Simulation summary

Task: estimate the HSE06 result for an O atom (bonded to 2 Si at 1.62 to 1.65 Å with an angle of 134°; 3.0 Å from the defect's centre; 1.3 Å into the amorphous SiO2 from the interface) at a Si dangling bond (backed by three Si, a centre of the Pb family) with B in place of the Si (charge 0; 1.2 Å into the Si from the interface) in a stack of SiO2 on (001) silicon (model 3) (remark: one small model of the interface).
Answer: IAO atomic charge of oxygen in the electronic ground state -0.91 e